Simulation summary

With r2SCAN+rVV10, we obtain for Na$_3$GeTe$_3$ (space group P2$_1$/c) an energy offset between the first and second valence bands of 0.00 eV.
Calculations on In$_2$ScBiS$_6$ (space group P2$_1$/m) with r2SCAN+rVV10 yield a Bi-site V$_{zz}$ of -25.6 ×10²¹ V/m², a bismuth electric field gradient (EFG) asymmetry parameter of 0.49, a magnitude of the Bi quadrupole coupling constant of 261 MHz, a highest Bi NQR frequency of 42.7 MHz, a Sc-site V$_{zz}$ of 2.40 ×10²¹ V/m² and a scandium electric field gradient (EFG) asymmetry parameter of 0.51.
With r²SCAN, we obtain for Ni$_3$Y$_2$Si$_5$ (space group Ibam) an average imaginary part of the interband relative permittivity (800–2500 nm) of 36.
Calculations on Cu$_7$Pd$_2$Ca$_3$ (space group R-3m) with r²SCAN yield an average imaginary part of the interband relative permittivity (800–2500 nm) of 33.